First-principles data

Calculations on ordered CuTe0.5S0.5 (space group P21) with HSE12s yield a calculated E_gap of 0.00 eV.
Calculations on CdMg2ZnTe4 (space group Pmm2) with RS-DDH yield a calculated E_gap of 2.39 eV.
Calculations on the Au3Sn2Ge2(001) surface (space group C2/m) (12.5 Å thick film) with r²SCAN yield a calculated E_gap of 0.00 eV.
With WC, we obtain for the Pt2CuIn4(11-20) surface (space group R-3m) (10.7 Å thick film) a calculated E_gap of 0.00 eV.
With r²SCAN, we obtain for the (110) surface of SrMgLaIn (space group P4mm) (8.4 Å film) a calculated E_gap of 0.00 eV.
With r²SCAN, we obtain for the TlFeBr3(001) surface (space group Pnma) (7.5 Å thick film) a calculated E_gap of 1.10 eV.
With r²SCAN, we obtain for the Ti4RhAg(110) surface (space group P4/mmm) (8.5 Å thick film) a calculated E_gap of 0.00 eV.
Calculations on the IrCo2Ni(11-20) surface (space group P-6m2) (6.5 Å thick film) with HSE03 yield a calculated E_gap of 0.00 eV.
Calculations on the Cs2IrCl4Br2(101) surface (space group I4/mmm) (11.9 Å thick film) with HSE06 yield a calculated E_gap of 1.28 eV.
Calculations on the ordered In0.5Ga0.5O(11-20) surface (space group R-3m) (4.5 Å thick film) with HSE06 yield a calculated E_gap of 0.21 eV.
With HSE06, we obtain for BaCaCoNaN (space group Imma) a calculated E_gap of 0.00 eV.
With HSE06, we obtain for the TiCrC(11-20) surface (space group R3m) (7.4 Å thick film) a calculated E_gap of 0.00 eV.
With HSE12s, we obtain for FePt2Ni (space group C2/m) (remark: doubtful: the cell isn't fully relaxed) a calculated E_gap of 0.00 eV.
With HISS, we obtain for the BaCuCoF6(100) surface (space group C2) (11.2 Å thick film) a calculated E_gap of 3.47 eV.
With BEEF-vdW, we obtain for V2Co5Ni (space group I4/mmm) (remark: doubtful) a calculated E_gap of 0.00 eV.
With HISS, we obtain for the RhGe4(10-10) surface (space group P3121) (14.3 Å thick film) a calculated E_gap of 0.00 eV. Experiment gives bulk RhGe4 (hexagonal, P3121) a band gap of 0 eV (a metal, no gap).